cubic double perovskite barium zinc tungstate | r2SCAN with independent particles and HSE06's gap, where absorption reaches 1 per μm (remark: by direct transitions alone, 0.26 eV above the indirect gap) | photon energy at which absorption reaches 1 per μm: 4.85 eV